- Y2In2GaN5 in R-3m, biaxial ε_∥ = -0.75%, (10-10) plane: LDA computed bandgap energy 1.32 eV